formula  case  method  remark  shortest nonbonded distance from adsorbate Xe to surface H [Å]  largest change in Xe-F bond length on adsorption [Å]
XeF<sub>2</sub> adsorbed on GaN(0001) with NH<sub>2</sub> on 3/4 of the top Ga atoms and NH<sub>3</sub> on the remaining 1/4  coverage 0.95 per nm², intact  r²SCAN+rVV10  the slab has an unscreened polarization field; at best metastable, as a reacted form is lower in r2SCAN+rVV10  3.09  0.022